Simulation summary

product complex of the gas-phase oxygen transfer Rh(acac)(cod) + N2O → RhO(acac)(cod) + N2, singlet; acac: acetylacetonate, cod: 1,5-cyclooctadiene / ωB97X-D3(BJ) (remark: spin-contaminated) / relative entropy at 298 K and 1 bar (vs. separated reactants) -104.7 J/(mol K) / Hirshfeld partial charge summed over the first reactant's atoms 0.33 e / magnitude of the fragment spin population of reactant 1 0.80
reactant complex of the gas-phase abstraction W((CH3)3CN)2(N(CH3)2)2 + CH3 → W((CH3)3CN)2(CH3NCH2)(N(CH3)2) + CH4, doublet state / ωB97X-D3(BJ) / relative entropy at 298 K and 1 bar (vs. separated reactants) -108.6 J/(mol K) / Hirshfeld partial charge summed over the first reactant's atoms 0.00 e / net spin population (α − β) on the first reactant moiety 0.04
the reactant complex of the gas-phase protolysis WBr2F3 + HF → WBrF4 + HBr, doublet / ωB97X-D3(BJ) / relative entropy at 298 K and 1 bar (vs. separated reactants) -136.0 J/(mol K) / Hirshfeld partial charge summed over the first reactant's atoms -0.15 e / net spin population (α − β) on the first reactant moiety 0.99
Al(CH3)2Cl···H2O2 precursor complex on the gas-phase protolysis pathway to Al(CH3)(OOH)Cl + CH4, multiplicity: singlet / ωB97X-D3(BJ) / relative entropy at 298 K and 1 bar (vs. separated reactants) -164.8 J/(mol K) / Hirshfeld partial charge summed over the first reactant's atoms -0.20 e
post-reactive complex for MoO2(C2H5)Cl + Zn(C2H5)2 → MoO2(C2H5)2 + Zn(C2H5)Cl (ligand exchange, gas phase), multiplicity: singlet / ωB97X-D3(BJ) (ωB97X-V for some structures) / relative entropy at 298 K and 1 bar (vs. separated reactants) -194.3 J/(mol K)
pre-reaction complex of the gas-phase ligand exchange AlH(CH3)Cl + BH3 → AlH2Cl + BH2CH3, multiplicity: singlet / ωB97X-D3(BJ) / relative entropy at 298 K and 1 bar (vs. separated reactants) -147.4 J/(mol K) / bond length d_Al–B of the additional bond between the two reacting species 2.15 angstrom / Al–B Mayer BO (additional inter-reactant bond) 0.39 / bond length d_H–B of the additional bond between the two reacting species 1.28 angstrom / H–B Mayer BO (additional inter-reactant bond) 0.53 / Hirshfeld partial charge summed over the first reactant's atoms 0.18 e
the reactant complex of the gas-phase silylation MoI4 + SiH2Cl2 → Mo(SiHCl2)I3 + HI, triplet / ωB97X-D3(BJ) / relative entropy at 298 K and 1 bar (vs. separated reactants) -135.9 J/(mol K) / Hirshfeld partial charge summed over the first reactant's atoms 0.02 e / net spin population (α − β) on the first reactant moiety 1.99
entrance-channel complex of the protolysis InCl3(g) + CH3CH(CH3)OH(g) → In(CH3CH(CH3)O)Cl2(g) + HCl(g), multiplicity: singlet / ωB97X-D3(BJ) / relative entropy at 298 K and 1 bar (vs. separated reactants) -162.1 J/(mol K) / Hirshfeld partial charge summed over the first reactant's atoms -0.26 e